DFT results

Formula	Case	Functional	Remark	Result
reaction Ni(iPr-amd)2(g) + AlI3(g) → NiAl(s) + HiPr-amd(g) + CH3CHCH2(g) + 2/3 CH3CCH(g) + CH3CN(g) + HCN(g) + 5/3 H2(g) + 3/2 I2(g)	HiPr-amd: N,N'-diisopropylacetamidine, iPr-amd: N,N'-diisopropylacetamidinate	ωB97M-V with measured sublimation enthalpies and rev-vdW-DF2's formation energy of the solid	this method missed its lab check	change in enthalpy on reaction, ΔH, at 298 K 5.26 eV
bare bixbyite Y2O3(111)	etch step *Y + *OH + HF(g) → *Y-F + H2O(g) (HF turning OH into H2O; once the site has reacted with 1 HF), 1.94 nm² cell	r2SCAN+rVV10	not checked against measurements; a higher saddle may lie on the way; the barrier may be largely the molecule's release from another site	E_a (from the adsorbed state) 1.02 eV; energy of the transition state with respect to the infinitely separated reactants -0.18 eV; reverse activation energy relative to the adsorbed products 1.30 eV
amorphous HfO2 on amorphous In3GaZn2O8	O atom (bonded to 4 Hf at 2.09 to 2.51 Å; 1.9 Å into the amorphous HfO2 from the interface) in a stack	HSE06 ΔSCF	atoms' shifts narrowly missed their lab check; one small model of the interface	E_B − ⟨E_B⟩ for O 1s (average taken inside the amorphous HfO2) 0.12 eV
polar Pca2₁ HfO2 with cation-site fractions of 6.25% Mg and 6.25% W	unstressed, one Hf28Mg2W2O64 SQS, uniform polarization inversion, polar → tetragonal → reversed polar	PBEsol	not checked against measurements; the tetragonal structure is distorted	ferroelectric switching barrier 60.5 meV per formula unit; E_reversed − E_initial (dopants fixed in place) -3.2 meV per formula unit; P_sp (half the switching charge along c) 53.8 μC/cm²
CO_ad → C_ad + O_ad on Al/Co-terminated CoAl(110)	-	rev-vdW-DF2	not checked against measurements	ΔE_rxn (species adsorbed separately) 0.25 eV
entrance-channel complex of the protolysis Ga(CH3)3(g) + HN(CH3)2(g) → Ga(N(CH3)2)(CH3)2(g) + CH4(g)	spin singlet	ωB97M-V//ωB97X-D3(BJ)	not checked against measurements	enthalpy change from the free reactants at 298 K -88.8 kJ/mol
SiO2 on 4H-SiC(11-20)	C atom (bonded to 1 C at 1.53 Å and 3 Si at 1.94 to 1.99 Å; 1.7 Å from the defect's centre; 5.4 Å into the 4H-SiC from the interface) at a Si vacancy (charge +2; 5.3 Å into the 4H-SiC from the interface) in a stack	HSE06 ΔSCF	atoms' shifts narrowly missed their lab check; one small model of the interface; atoms move off their sites	ΔE_B(C 1s) relative to the mean E_B inside the 4H-SiC without the defect 1.79 eV
hydroxylated α-Al2O3(0001), with 15.3 bridging OH per nm²	reaction O-H* + TiCp(NMe2)3 → O-Ti(C5H5)(NMe2)2* + HNMe2 (first ligand exchange), 1.37 nm² cell	HSE06-D3(BJ)//r2SCAN+rVV10	not checked against measurements; includes a rearrangement after desorption; other bonds change too	energy of desorption of the volatile reaction product -0.73 eV
transition state of the gas-phase ligand exchange Al(CH3CH(CH3)O)(CH3)2 + GeH4 → AlH(CH3)2 + GeH3OCH(CH3)2	singlet reaction channel	ωB97X-D3(BJ)	-	length of the developing germanium–oxygen bond 2.04 Å; Mayer bond index for the forming Ge-O bond 0.42
aluminum nitride	N–B complex (N_i–B_Al), charge +2, Cs symmetry, local vibrational mode: the 3rd highest of 5	r²SCAN	-	fractional contribution of the defect's boron atom to the kinetic energy of the mode 0.27; mode kinetic energy fraction on N at 1.47 Å from the defect B atom (higher value of 2 such neighbors) 0.19; kinetic energy distribution (KED) fraction for the more weakly contributing of 2 N atoms located 1.47 Å from the defect B 0.19; fractional contribution of the defect's nitrogen atom to the kinetic energy of the mode 0.14; mode KE fraction on an N neighbour at 1.42 Å from the defect N (higher value of 2 such neighbours) 0.08; kinetic energy distribution (KED) fraction of the mode for N at 1.42 Å from the defect N (lower-share atom of 2) 0.07
free-standing rock-salt (Fm-3m) ZnO(100) slab with 8 cation layers	2×2 surface unit cell, area 36 Å², HF adsorbed on both sides, 2 on each	one-shot HSE06 on r2SCAN+rVV10 orbitals and geometries	this method missed its lab check; sensitive to the arrangement of H; the k-mesh can miss a band edge	IP (bulk VBM, average of both sides) 5.31 eV
hydroxylated hexagonal La2O3(0001) at a coverage of 10.0 OH per nm²	band of the bend of OH bonded to three La (the 3rd highest in wavenumber of 3 such; 2 modes per cell) at the reacting site after the step O-HfCl3* + H2O → O-HfCl2(OH)* + HCl (earlier: HfCl4 binds at O-H and loses Cl as HCl), computational cell 1.2 nm² in area	PBEsol	not checked against measurements; one of several forms of this termination; the product may have lower forms; less sure, as it couples to atoms that were held; rough, from few k-points	I_IR per cell (in-plane, x + y) 40 km/mol
Rh(111) (clean surface)	ordered monolayer of the carboxylic acid C12H24O3 (R-COOH → RCOO* + ½ H2, R = 11-hydroxyundecyl), packing density 4.6 molecules/nm², 2 per supercell	BEEF-vdW on rev-vdW-DF2 geometries	this kind of calculation missed its lab check; such changes were mostly too negative	work function shift ΔΦ on coating -1.96 eV
MnCl2(10-14) surface	reaction Mn* + Cl* + HBr(g) → MnBr* + HCl(g) at a top Mn atom (originally bonded to 5 Cl), periodic surface cell, 1.58 nm² in area	RPBE//r2SCAN+rVV10	not checked against measurements	reaction energy of the ligand uptake step -0.06 eV
the aqueous cleavage of the Ge-Ge bond of Ge(OH)-Ge at a corner of a ten-atom cage cut from germanium and capped with H, as on a (111) face (a cluster model of germanium) by HF2⁻	3 further explicit waters, etchant at 1 mol/L, associative path	PBE0-D3(BJ)/SMD//B3LYP-D4	this method missed its lab check; ωB97M-V's barriers for Ge and SiGe are far above those from measured etch rates	overall free-energy barrier ΔG‡ (25 °C, largest climb from the reactants or any earlier minimum) 133.8 kJ/mol; decadic logarithm of the Eyring–Polanyi rate per bond in s⁻¹ at 25 °C with etchant at 1 mol dm⁻³ -10.7
a shorted capacitor of polar (Pca21) Hf0.5Zr0.5O2 (001) between Ti-ended TiN(111) electrodes	8 cation planes thick, ordered alloy, rock-salt TiN strained to fit the film, single domain, polarization counted from cubic fluorite, with Si in place of all the outermost cations at its top interface, polarized toward the top interface	r2SCAN+rVV10	not checked against measurements; an interface reacted; the reference film became distorted at an interface	n-type Schottky barrier shift at the top interface with respect to the stoichiometric case 0.01 eV
amorphous HfO2/monolayer WSe2 stack	Hf atom (bonded to 7 O at 2.05 to 2.50 Å and 1 Cl at 2.38 Å; bonded to the added Cl; 2.8 Å into the amorphous HfO2 from the interface) at an O dangling bond (backed by one Hf) with Cl in place of the O (charge 0; 1.2 Å into the amorphous HfO2 from the interface) in a stack	HSE06 ΔSCF on HSE06+D3(BJ) geometries	atoms' shifts narrowly missed their lab check; one small model of the interface; the frozen core made Hf's shifts 21% too large in test molecules	Hf 4f core-level shift with respect to the mean binding energy in the interior of a-HfO2 without the defect 0.04 eV
Fe on Ga's site with added H near the interface of amorphous SiO2 on amorphous InGaZnO4	2.6 Å into the amorphous InGaZnO4 from interface 1	r²SCAN	one site in one model; includes a wider rearrangement of the stack; not checked against measurements	energy required to remove the H atom to a free neutral atom at fixed defect charge +2 4.50 eV; detachment energy of hydrogen as a free atom when the Fermi level lies at the valence band edge of amorphous InGaZnO4 4.71 eV
bare monoclinic HfO2(001)	Si atom (bonded to 4 H, and to O and Hf of the surface) of intact adsorbed SiH4, coverage 0.95 per nm²	r2SCAN ΔSCF on r2SCAN+rVV10 geometries	not checked against measurements; the surface is metastable, as it has a lower form; at best metastable, as a reacted form is lower; a bond of the surface opens	ΔE_B(Si 2p3/2) relative to Si bound to 4 H in SiH4(g) 0.18 eV; Si 2p3/2 CLS in the initial-state approximation, relative to Si bonded to 4 H in an isolated SiH4 molecule 2.05 eV; screening contribution to the Si 2p3/2 binding energy shift with respect to Si bound to 4 H atoms in gaseous SiH4 -1.87 eV
the reaction CH2CCH* → CH2C* + CH* on Al-terminated Ni2Al3(10-11)	-	harmonic transition-state theory on rev-vdW-DF2	this method missed its lab check on barriers; a much lower path may exist	base-10 logarithm of the forward reaction rate constant in s⁻¹ at 200 °C -7.0; base-10 logarithm of the forward reaction rate constant in s⁻¹ at 300 °C -3.5; base-10 logarithm of the forward reaction rate constant in s⁻¹ at 400 °C -1.0; log10 of the reverse rate coefficient in s⁻¹ per surface site at 300 °C, for unit coverages of the reacting species -10.8
amorphous InGaZnO_x (In/Ga/Zn molar ratio 2/3/1)	O atom (of a hydroxyl; neighbours Ga at 1.91 Å (which has 4 O), In at 2.25 Å (5 O), Zn at 2.45 Å (5 O); H at 0.982 Å; 0.98 Å from the defect) at interstitial H (charge +1; as a hydroxyl; nearest metals Ga at 2.5 Å, In at 2.7 Å, In at 2.9 Å, Zn at 3.1 Å and Ga at 3.1 Å)	LAK with a full core hole on r2SCAN geometries	such values missed their lab check; a learned potential made the glass	O K-edge absorption onset shift relative to the same atom without the defect 2.11 eV; centre-of-gravity shift of the O K-edge absorption spectrum with respect to the same atom in the defect-free cell 0.99 eV
amorphous InGaZnO_x (In/Ga/Zn molar ratio 2/1/1)	O atom (bonded to 2 In, 1 Ga and 1 Zn; 3.27 Å from the defect) at interstitial H (charge -1; as H on metal; nearest metals In at 1.8 Å, In at 2.7 Å, Zn at 2.8 Å, Zn at 2.9 Å and Zn at 3.5 Å)	r²SCAN	not checked against measurements; a learned potential made the glass; usually not the lowest form at this charge; without the cell's charged background, about 0.2 eV higher per unit of positive charge; with the core hole its sign may differ	initial-state O 1s core-level shift (CLS) from the mean O binding energy in the defect-free film -0.01 eV; initial-state contribution to the O 1s binding energy shift, referenced to the same atom with no defect present -0.03 eV
polar Pca2₁ Hf0.5Zr0.5O2 with cation-site fractions of 3.12% Ca and 6.25% Ta	fully relaxed Zr15Hf14Ta2CaO64 supercell, one special quasi-random structure	HSE06	-	average low-frequency dielectric constant at constant strain 23.3; ε_a at fixed strain (static, long axis) 20.2; low-frequency dielectric constant along [010], clamped cell 25.5; static dielectric constant parallel to the polarization axis c at constant strain 24.2
F⁻-induced Si–Ge bond scission in the SiGe model cluster Si(GeH3)(OH)2-GeH3 in water	with 1 more explicit water and 1 M etchant, adduct-forming associative path	ωB97M-V/C-PCM//B3LYP-D4	this method missed its lab check; with so few waters the separated reactants lie too high, so the etchant seems too reactive	complexation free energy at 25 °C (reactant complex minus separated reactants) -19.0 kJ/mol; ΔG‡(TS1) vs. separated reactants (Si–F formation, 25 °C) 6.0 kJ/mol; G_rel of the 1st intermediate (adduct, T = 25 °C, referenced to separated reactants) -27.0 kJ/mol; free energy of the second transition state (Si–Ge bond breaking) relative to the isolated reactants at 25 °C -25.8 kJ/mol; ΔG(separated reactants → Int2) at 25 °C, with the bond cleaved and a new substituent on the central atom -44.5 kJ/mol; Gibbs energy ΔG of transition state 3 (hydrogen transfer step) with respect to infinitely separated reactants at 25 °C -24.0 kJ/mol